Simulation summary

1. hydroxylated α-cristobalite SiO$_{2}$(101) (single silanols, 4.9 OH/nm²), band of the Si-O stretch of O bonded to Si and Zr (one mode per cell) at the reacting site before the step Zr-O-H* + Hf(NMe2)4 → Zr-O-Hf(NMe2)3* + HNMe2 (earlier: ZrCl4 binds at O-H and loses Cl as HCl, then H2O replaces the grafted group's Cl with OH, releasing HCl (three times)), lateral cell size 1.6 nm²: GGA-PBEsol mean length of the stretching bonds 1.621 Å